First-principles data

When monoclinic LiCuO2 (#14) is calculated with r2SCAN+U, the relative area of the most exposed facet family in the Wulff construction is 42 % and the equilibrium crystal shape (ECS) flatness is 2.57.